Simulation summary

LC-ωPBE run on stannite-type CuMn2InSe4 in I-42m, -0.5% uniaxial strain along [110] finished: theoretical minimum direct band gap = 6.444 eV, largest local magnetic moment (spin contribution) = 4.532 μB
PET-OMAD-S (machine-learned potential) run on BaSrYTaO6 in I-4 finished: mean atomic volume = 14.4 A^3/atom